Simulation summary

HfZr3O8 (C2/c) was studied in DFT (PBEsol) (remark: doubtful: it includes the strain energy of another functional's geometry), where its energy relative to the Amm2 order equals 0.047 meV/atom.
KLaTi2O6 (Fm-3m) was studied in DFT (PBE), where its energy relative to the Amm2 order equals 56.21 meV/atom.
In4Al2B2Sb3As5 (#5) was studied in DFT (LDA), where its energy relative to the Amm2 order equals -1.295 meV/atom.
BaSrZr2O6 (barium strontium zirconium oxide) (#123) was studied in DFT (r2SCAN) (remark: doubtful: it includes the strain energy of another functional's geometry), where its energy relative to the Amm2 order equals 1.787 meV/atom.
Within PET-OMat-S (machine-learned potential), ordered Ta0.5Nb0.5B (#11) (P21/m order with 60% unlike pairs) is found to have an energy relative to the Amm2 order of 0.784 meV/atom.
Within DFT (PBEsol), ordered Hf1.5Zr0.5N (#74) (remark: doubtful: it includes the strain energy of another functional's geometry) is found to have an energy relative to the Amm2 order of 1.804 meV/atom.
Al4P3As (Pmm2) was studied in RPBE+D3 (remark: doubtful: it includes the strain energy of another functional's geometry), where its energy relative to the Amm2 order equals -0.829 meV/atom.
In3AlP2N2 (#8) was studied in DFT (LDA) (remark: doubtful: it includes the strain energy of another functional's geometry), where its energy relative to the Amm2 order equals 25.97 meV/atom.
MgCdZn2O4 (magnesium cadmium zinc oxide) (#5) (C2 order) was studied in PBE+D3(BJ) (remark: doubtful: it includes the strain energy of another functional's geometry), where its energy relative to the Amm2 order equals -12.45 meV/atom.
Sr2ScNbO6 (strontium scandium niobium oxide) (#123) was studied in DFT (PBE) (remark: doubtful: it includes the strain energy of another functional's geometry), where its energy relative to the Amm2 order equals 4.809 meV/atom.
HfZrRe2Si2 (hafnium zirconium rhenium silicide) (#189) was studied in DFT (r2SCAN) (remark: doubtful: it includes the strain energy of another functional's geometry), where its energy relative to the Amm2 order equals -0.886 meV/atom.
Within DFT (PBE), ScPb2TaO6 (scandium lead tantalum oxide) (#44) (Pmm2 order with 100% unlike pairs) (remark: doubtful: it includes the strain energy of another functional's geometry) is found to have an energy relative to the Amm2 order of -22.37 meV/atom.